Simulation summary

Task: estimate the r²SCAN result for a neutral nitrogen-site vacancy in trigonal TiMoCN (P3) (periodic cell with 36 atoms).
Answer: average outward breathing displacement of the defect's nearest neighbours 0.029 Å and max. displacement of host atoms 0.091 Å

Task: estimate the r²SCAN result for neutral antisite tantalum on the iridium sublattice (next to 10 Ir and 2 Ta) in cubic TaIr$_7$ (Fm$\bar{3}$m) (periodic cell with 32 atoms).
Answer: average outward breathing displacement of the defect's nearest neighbours 0.010 Å and max. displacement of host atoms 0.103 Å

Q: What does r2SCAN+D3(BJ) give for a neutral Te-on-S antisite in InGaSTe (P-6m2) (32-atom cell)?
A: The average outward breathing displacement of the defect's nearest neighbours is 0.121 Å and the max. displacement of host atoms is 0.123 Å.

Q: What does r²SCAN give for a neutral Al vacancy in Mn2Au3Al (P4mm) (24-atom cell)?
A: The average outward breathing displacement of the defect's nearest neighbours is -0.044 Å and the max. displacement of host atoms is 0.189 Å.

Q: What does r²SCAN give for neutral antisite gallium on the nitrogen sublattice in hexagonal ordered Sc$_2$In$_{0.5}$Ga$_{0.5}$N (P$\bar{6}$m2) (periodic cell with 32 atoms)?
A: The average outward breathing displacement of the defect's nearest neighbours is 0.213 Å and the max. displacement of host atoms is 0.235 Å.

Q: What does r²SCAN give for a neutral Rh vacancy (site 1 of 2) in La5Rh2Au (Fmmm) (32-atom cell)?
A: The average outward breathing displacement of the defect's nearest neighbours is 0.073 Å and the max. displacement of host atoms is 0.192 Å.

Task: estimate the r²SCAN result for neutral antisite aluminum on the gallium sublattice (site 1 of 3) in trigonal Ga$_3$Al$_5$N$_7$P (P3m1) (periodic cell with 48 atoms).
Answer: average outward breathing displacement of the defect's nearest neighbours -0.051 Å and max. displacement of host atoms 0.058 Å

Q: What does r²SCAN give for a neutral Se-site vacancy (site 2 of 3) in TlAsSe3 (P21) (40-atom supercell)?
A: The average outward breathing displacement of the defect's nearest neighbours is -0.599 Å and the max. displacement of host atoms is 0.874 Å.

Q: What does r²SCAN give for neutral antisite yttrium on the lanthanum sublattice (site 5 of 5) in tetragonal La$_{12}$Y$_3$Sc (P4/mmm) (periodic cell with 32 atoms)?
A: The average outward breathing displacement of the defect's nearest neighbours is -0.019 Å and the max. displacement of host atoms is 0.039 Å.

Task: estimate the r²SCAN result for a neutral Sr vacancy (6-fold site) in Sr4SnO6 (R-3c) (44-atom cell).
Answer: average outward breathing displacement of the defect's nearest neighbours 0.093 Å and max. displacement of host atoms 0.177 Å

Q: What does r²SCAN give for a neutral iron-site vacancy in hexagonal BaFe$_2$Al$_9$ (P6/mmm) (periodic cell with 24 atoms)?
A: The average outward breathing displacement of the defect's nearest neighbours is 0.007 Å and the max. displacement of host atoms is 0.089 Å.

Q: What does r²SCAN give for neutral antisite sulfur on the palladium sublattice in hexagonal VPdS$_2$ (P$\bar{6}$m2) (periodic cell with 36 atoms)?
A: The average outward breathing displacement of the defect's nearest neighbours is 0.059 Å and the max. displacement of host atoms is 0.266 Å.

Task: estimate the r²SCAN result for a neutral Nb vacancy in ScNbSi (P4/nmm) (24-atom cell).
Answer: average outward breathing displacement of the defect's nearest neighbours -0.043 Å and max. displacement of host atoms 0.147 Å

Task: estimate the r²SCAN result for neutral antisite boron on the aluminum sublattice in hexagonal Fe$_6$Al$_2$B (P$\bar{6}$2m) (periodic cell with 27 atoms).
Answer: average outward breathing displacement of the defect's nearest neighbours -0.181 Å and max. displacement of host atoms 0.248 Å

Q: What does r²SCAN give for neutral antisite vanadium on the gold sublattice in tetragonal Ag$_2$AuVS$_4$ (I$\bar{4}$2m) (periodic cell with 32 atoms)?
A: The average outward breathing displacement of the defect's nearest neighbours is -0.149 Å and the max. displacement of host atoms is 0.150 Å.

Q: What does r²SCAN give for a neutral Cu vacancy in Ti2CuAl (Pmmm) (32-atom cell)?
A: The average outward breathing displacement of the defect's nearest neighbours is 0.017 Å and the max. displacement of host atoms is 0.170 Å.

Task: estimate the r²SCAN result for neutral antisite scandium on the gallium sublattice in tetragonal Sc$_2$Rh$_4$ZnGa (P4/mmm) (periodic cell with 32 atoms).
Answer: average outward breathing displacement of the defect's nearest neighbours 0.024 Å and max. displacement of host atoms 0.056 Å

Task: estimate the r²SCAN result for a neutral V vacancy (6-fold site) in TaV2 (P63/mmc) (36-atom cell).
Answer: average outward breathing displacement of the defect's nearest neighbours -0.181 Å and max. displacement of host atoms 0.188 Å

Q: What does r²SCAN give for a neutral Te vacancy in MgHgTe2 (P-4m2) (32-atom cell)?
A: The average outward breathing displacement of the defect's nearest neighbours is -0.130 Å and the max. displacement of host atoms is 0.937 Å.

Q: What does r²SCAN give for a neutral Si-on-Zn antisite in BaZn2GeSi (I4mm) (25-atom cell)?
A: The average outward breathing displacement of the defect's nearest neighbours is -0.037 Å and the max. displacement of host atoms is 0.070 Å.

Q: What does r²SCAN give for a neutral yttrium-site vacancy in hexagonal CaYPd$_6$ (P$\bar{6}$m2) (periodic cell with 48 atoms)?
A: The average outward breathing displacement of the defect's nearest neighbours is -0.077 Å and the max. displacement of host atoms is 0.110 Å.

Task: estimate the r²SCAN result for a neutral P vacancy (3-fold site) in TaRhP (P31m) (27-atom cell).
Answer: average outward breathing displacement of the defect's nearest neighbours 0.106 Å and max. displacement of host atoms 0.263 Å

Q: What does r²SCAN give for a neutral aluminum-site vacancy (11-fold site) in tetragonal NbCoAl$_5$ (P4/mmm) (periodic cell with 28 atoms)?
A: The average outward breathing displacement of the defect's nearest neighbours is -0.044 Å and the max. displacement of host atoms is 0.285 Å.

Q: What does HSE give for a neutral oxygen-site vacancy (site 4 of 4) in monoclinic CaZrTi$_2$O$_7$ (C2) (periodic cell with 33 atoms) (remark: doubtful: the result may have an error that comes from the set-up or the analysis)?
A: The average outward breathing displacement of the defect's nearest neighbours is -0.022 Å.